Calculated properties

formula & case & method & remark & result \\
\hline
reaction CoCp2* → Co(cyclo[CCHCHCHCH])(Cp)* + H* on Co/Si-terminated CoSi(100) precovered with 5.1 CH3 per nm² & in-plane cell area 1.56 nm² & rev-vdW-DF2 & this method missed its lab check on clean surfaces' barriers & ETS − EIS, with the adsorbed reactant as initial state 0.12 eV; ETS(covered) − ETS(clean), both relative to the gas phase 0.49 eV \\
reaction Ru(CH3)Cp(CO)2* → Ru(CH3)Cp(CO)* + CO* on Ru(0001) precovered with 10.1 H per nm² & in-plane cell area 1.59 nm² & optB88-vdW//rev-vdW-DF2 & the same calculation in rev-vdW-DF2 missed its lab check on clean surfaces' barriers; the search may have missed a lower arrangement of the layer & ETS − EIS, with the adsorbed reactant as initial state 0.16 eV; saddle-point energy with respect to the gaseous reactant -2.19 eV; ETS(covered) − ETS(clean), both relative to the gas phase 0.39 eV \\
reaction AlH(Me-amd)* → AlH* + Me-amd* on Al-terminated Ni2Al3(10-11) & Me-amd: N,N'-dimethylacetamidinate & RPBE//rev-vdW-DF2 & - & ETS − EIS, with the adsorbed reactant as initial state 0.51 eV \\
dissociation of SiH3CH3* into SiH2CH3* and H* on the Si-terminated C54 TiSi2(111) surface precovered with 15.4 F atoms/nm² & in-plane cell area 1.36 nm² & r2SCAN+rVV10//rev-vdW-DF2 & the same calculation in rev-vdW-DF2 missed its lab check on clean surfaces' barriers; the surface itself rearranges; the layer rearranges into a lower form than its reference; the layer has a lower arrangement that the search missed; counts from the reactant's rearranged layer; the top may be too high, as its layer is in a higher form than the reactant's; may include a further rebuilding of the surface & ETS − EIS, with the adsorbed reactant as initial state 2.11 eV \\
the reaction RhCl(PF3)2* → RhCl(PF3)* + PF3* on Rh(111) precovered with 12.7 H per nm² & 1.57 nm² cell & optB88-vdW//rev-vdW-DF2 & the same calculation in rev-vdW-DF2 missed its lab check on clean surfaces' barriers; the barrier may be too high, as the path starts above the reactants' lowest state & ETS − EIS, with the adsorbed reactant as initial state 0.67 eV; saddle-point energy with respect to the gaseous reactant -2.36 eV; ETS(covered) − ETS(clean), both relative to the gas phase 0.90 eV \\
SiH2Cl2(ads) → SiHCl2(ads) + H(ads) on RhSi(011) (MnP structure, b < a < c), Si termination, Si precoverage 12.6 nm⁻² & in-plane cell area 1.58 nm² & r2SCAN+rVV10//rev-vdW-DF2 & the same calculation in rev-vdW-DF2 missed its lab check on clean surfaces' barriers; the search may have missed a lower arrangement of the layer & ETS − EIS, with the adsorbed reactant as initial state 0.44 eV; reverse reaction barrier with respect to separately adsorbed products 1.39 eV; saddle-point energy with respect to the gaseous reactant 0.02 eV \\
reaction ScCp3* → ScCp2* + (Cp)* on Al/Sc-terminated Al3Sc(111) precovered with 10.3 Sc per nm² & in-plane cell area 2.03 nm² & optB88-vdW//rev-vdW-DF2 & the same calculation in rev-vdW-DF2 missed its lab check on clean surfaces' barriers; an adsorbed state may be short-lived; it may split as it lands; the program warned about an electronic state; only an estimate, as no saddle converged & ETS − EIS, with the adsorbed reactant as initial state 0.39 eV \\
adsorbed CH2CNCH2 → adsorbed CH2NCCH + adsorbed H on η2-CuAl(001) with Al/Cu termination, lattice axes labelled so that b < c < a & - & optB88-vdW//rev-vdW-DF2 & the same calculation in rev-vdW-DF2 missed its lab check & ETS − EIS, with the adsorbed reactant as initial state 1.73 eV \\
the reaction BOC(CH3)(CHC(CH3)(O))* → acac* + B* on Pt(111) & acac: acetylacetonate & rev-vdW-DF2 & this method missed its lab check & ETS − EIS, with the adsorbed reactant as initial state 1.71 eV \\
elementary step CH3C(CH2)NCHCHNC(CH3)CH3* + * → CH3C(CH3)NCHCHN* + CH3CCH2* on Al-terminated NiAl(100) & - & rev-vdW-DF2 & this method missed its lab check; the barrier may be too low, as DFT didn't follow the whole path & ETS − EIS, with the adsorbed reactant as initial state 0.80 eV \\
the reaction AlH(CH3)2* → AlH(CH3)* + CH3* on Al/Ir-terminated IrAl(110) precovered with 2.9 CH2CHCH2 per nm² & 1.02 nm² cell & RPBE//rev-vdW-DF2 & the barrier may be far too high, as the path may not begin at the reactant's lowest pose & ETS − EIS, with the adsorbed reactant as initial state 1.30 eV; saddle-point energy with respect to the gaseous reactant -0.39 eV; ETS(covered) − ETS(clean), both relative to the gas phase 1.24 eV \\
CoH(PF3)* → CoH* + PF3* on Co/Si-terminated CoSi2(110) & - & r2SCAN+rVV10//rev-vdW-DF2 & the same calculation in rev-vdW-DF2 missed its lab check & ETS − EIS, with the adsorbed reactant as initial state 0.46 eV \\
the reaction SiH3CH3* → SiH2CH3* + H* on Si-terminated tetragonal MoSi2(112) precovered with 1.8 C6H6 per nm² & 1.65 nm² cell & rev-vdW-DF2 & this method missed its lab check on clean surfaces' barriers & ETS − EIS, with the adsorbed reactant as initial state 0.57 eV \\
surface reaction CO(ads) → C(ads) + O(ads) on Ir(111) with CO preadsorbed at a coverage of 3.9 nm⁻² & in-plane cell area 1.03 nm² & optB88-vdW//rev-vdW-DF2 & the same calculation in rev-vdW-DF2 missed its lab check on clean surfaces' barriers & ETS − EIS, with the adsorbed reactant as initial state 3.26 eV; reverse reaction barrier with respect to separately adsorbed products 1.96 eV; saddle-point energy with respect to the gaseous reactant 1.38 eV; ETS(covered) − ETS(clean), both relative to the gas phase 0.28 eV \\
reaction HfH(cyclo[CCHCHCHCH])Cl* → Hf(cyclo[CCHCHCHCH])Cl* + H* on Hf/N-terminated HfN(100) & - & RPBE//rev-vdW-DF2 & - & ETS − EIS, with the adsorbed reactant as initial state 1.09 eV \\
the reaction SiHN(CH3)2* → SiN(CH3)2* + H* on Sc/Si-terminated ScSi(010) (axes c < a < b) & - & RPBE//rev-vdW-DF2 & - & ETS − EIS, with the adsorbed reactant as initial state 0.44 eV \\
SiH(CH3)3* → Si(CH3)3* + H* on Mo(110) precovered with 8.0 Cl/nm² & in-plane cell area 1.12 nm² & r2SCAN+rVV10//rev-vdW-DF2 & the same calculation in rev-vdW-DF2 missed its lab check on clean surfaces' barriers; the layer rearranges into a higher form than its reference, and a lower one may exist & ETS − EIS, with the adsorbed reactant as initial state 0.58 eV; saddle-point energy with respect to the gaseous reactant 0.19 eV \\
reaction CN* → C* + N* on Al-terminated D023-ZrAl3(110) & - & r2SCAN+rVV10//rev-vdW-DF2 & the same calculation in rev-vdW-DF2 missed its lab check & ETS − EIS, with the adsorbed reactant as initial state 1.32 eV \\
reaction SiH3N(CH3)2* → N(CH3)2* + SiH3* on Si-terminated Mo3Si(110) precovered with 3.7 N(CH3)2 per nm² & in-plane cell area 1.35 nm² & RPBE//rev-vdW-DF2 & the layer rearranges into a higher form than its reference, and a lower one may exist; the search may have missed a lower arrangement of the layer & ETS − EIS, with the adsorbed reactant as initial state 1.92 eV; ETS(covered) − ETS(clean), both relative to the gas phase 1.24 eV \\
RuH2(PF3)2* → RuH2(PF3)* + PF3* on Al/Ru-terminated RuAl(110) & - & RPBE//rev-vdW-DF2 & a bond is so stretched that an adsorbate may be little more than its pieces; a ligand is bound by another atom than usual; the top lies below the separated reactants or products & ETS − EIS, with the adsorbed reactant as initial state -0.02 eV \\
the reaction Ti(N(CH3)2)2Cl* → Ti(N(CH3)2)Cl* + N(CH3)2* on Si/Ti-terminated Ti5Si3(0001) & - & optB88-vdW//rev-vdW-DF2 & the same calculation in rev-vdW-DF2 missed its lab check; the program warned about an electronic state & ETS − EIS, with the adsorbed reactant as initial state 0.59 eV \\
the reaction SiH2Br* → SiHBr* + H* on Si-terminated HfSi(210) (axes b < c < a) & - & RPBE//rev-vdW-DF2 & - & ETS − EIS, with the adsorbed reactant as initial state 0.37 eV \\
reaction SiF4* → SiF3* + F* on Si-terminated PtSi(011) (axes b < a < c) precovered with 10.1 Si per nm² & in-plane cell area 1.58 nm² & optB88-vdW//rev-vdW-DF2 & the same calculation in rev-vdW-DF2 missed its lab check on clean surfaces' barriers & ETS − EIS, with the adsorbed reactant as initial state 0.81 eV; reverse reaction barrier with respect to separately adsorbed products 1.52 eV; saddle-point energy with respect to the gaseous reactant 0.48 eV \\
the reaction SiI3CH2CHCH2* → SiI2CH2CHCH2* + I* on Ni/Si-terminated NiSi(010) (axes b < a < c) & - & RPBE//rev-vdW-DF2 & - & ETS − EIS, with the adsorbed reactant as initial state 0.26 eV; saddle-point energy with respect to the gaseous reactant -0.28 eV \\
dissociation of adsorbed AlH(CH3)2 into adsorbed AlH(CH3) and CH3 on the Al/Rh-terminated RhAl(110) surface bearing 3.0 CH2CHCH2 per nm² & in-plane cell area 1.01 nm² & optB88-vdW//rev-vdW-DF2 & the same calculation in rev-vdW-DF2 missed its lab check on clean surfaces' barriers; the saddle has no imaginary mode on a rigid slab & ETS − EIS, with the adsorbed reactant as initial state 0.99 eV; reverse reaction barrier with respect to separately adsorbed products 0.81 eV; saddle-point energy with respect to the gaseous reactant -1.36 eV \\
reaction AlH2(iPr-amd)* → AlH2* + iPr-amd* on Al/Cu-terminated θ-CuAl2(101) & iPr-amd: N,N'-diisopropylacetamidinate & r2SCAN+rVV10//rev-vdW-DF2 & the same calculation in rev-vdW-DF2 missed its lab check & ETS − EIS, with the adsorbed reactant as initial state 1.15 eV; saddle-point energy with respect to the gaseous reactant -0.65 eV \\
reaction Al(CH3)* → Al* + CH3* on Al-terminated Al3Ti(110) precovered with 5.7 Al(CH3) per nm² & in-plane cell area 1.4 nm² & rev-vdW-DF2 & this method missed its lab check on clean surfaces' barriers; the layer has a lower arrangement that the search missed; the barrier may be too high, as the path starts above the reactants' lowest state; the saddle has no imaginary mode on a rigid slab; the search may have missed a lower arrangement of the layer & ETS − EIS, with the adsorbed reactant as initial state 0.67 eV; ETS(covered) − ETS(clean), both relative to the gas phase -0.19 eV \\
reaction RuF5* → RuF4* + F* on Ru/Si-terminated CsCl-type RuSi(110) with 16.5 Ru per nm² preadsorbed & in-plane cell area 0.97 nm² & RPBE//rev-vdW-DF2 & the program warned about an electronic state; it may split as it lands & ETS − EIS, with the adsorbed reactant as initial state 0.30 eV \\
CO2* → CO* + O* on Si-terminated tetragonal WSi2(112) with 12.9 O/nm² preadsorbed & in-plane cell area 1.24 nm² & RPBE//rev-vdW-DF2 & the surface itself rearranges; the layer rearranges into a higher form than its reference, and a lower one may exist; may include a further rebuilding of the surface; the reactant is unbound in this method, so this means little & ETS − EIS, with the adsorbed reactant as initial state 1.26 eV \\